transition-state theory on ωB97M-V//r2SCAN+rVV10 run on amorphous Al2O3 with 7.2 OH/nm², reaction PhSH → SPh* + H* (by S-H scission; PhSH = benzenethiol), cell footprint 1.11 nm², gas pressure set to 10 Pa (remark: r2SCAN+rVV10 missed its lab check on sticking probabilities; one patch of a glass that a learned potential made; the slab has a lower form; with estimated vibrations) finished: log10 of the first-order rate constant for reaction of the adsorbed species, in s⁻¹, at 250 °C = 2.8